## cesium lutetium copper selenide (CsLu2Cu3Se5) (Cmcm, No. 63)
r²SCAN results
electron effective mass: 0.53 m_0

## thallium barium vanadium sulfide (TlBaVS4) (P2_1/m, No. 11)
r²SCAN+rVV10 results
electron effective mass: 1.80 m_0

## silver gallium aluminum oxide (Ag2GaAlO4) (P-3m1, No. 164)
r²SCAN results
electron effective mass: 0.43 m_0

## rubidium zinc palladium oxide (Rb2ZnPd2O6) (C2/m, No. 12)
r²SCAN results
electron effective mass: 1.90 m_0

## Cs4LaPm3Se8 (R-3m)
r²SCAN+rVV10 results
electron effective mass: 0.54 m_0

## silver bismuth gallium sulfide (Ag2BiGaS4) (Pmn2_1, No. 31)
r²SCAN results
electron effective mass: 0.54 m_0

## Ag2NbO2(PO4) (C2/m)
r²SCAN results
electron effective mass: 0.71 m_0

## mercury cadmium chloride (HgCdCl2) (R-3m, No. 166)
r²SCAN+rVV10 results
electron effective mass: 0.35 m_0

## cadmium indium vanadium fluoride (CdInVF6) (C2, No. 5)
r²SCAN+U results
electron effective mass: 19.00 m_0

## francium mercury fluoride (FrHgF3) (Pm-3m, No. 221)
r²SCAN results
electron effective mass: 0.33 m_0

## C8H24Cl2N2Si4 (P2_1/c, No. 14)
r²SCAN+rVV10 results
electron effective mass: 0.56 m_0

## Au1 H1 K2 O1 (P2_1/m, No. 11)
r²SCAN results
electron effective mass: 0.53 m_0

## 1212-type TlBa2YCu2O7
r²SCAN results
electron effective mass: 1.00 m_0

## Li2Cu2PuS4 (C2/m)
r²SCAN results
electron effective mass: 5.40 m_0

## Ag1 S1 Sc1 Se2 Sr1 (Cmcm, No. 63)
r²SCAN results
electron effective mass: 0.88 m_0

## B1 Ba1 Li1 O3 (P2_1/c, No. 14)
r²SCAN results
electron effective mass: 0.91 m_0